DFT results

1. Li2Ti6O13 (C2/m), N substituting for O (site 2 of 7), 3.85% N: PBE0 calculated E_gap (HOMO-LUMO) 2.868 eV, total spin magnetic moment of the cell 1 μB, maximum local spin moment 0.583 μB